1. BiRhTe(001) surface [P2_1/c, no. 14]: r²SCAN+rVV10 surface energy 0.81 J/m²
2. dolomite-type BaTi(BO3)2(0001) surface: r²SCAN+rVV10 surface energy 0.84 J/m²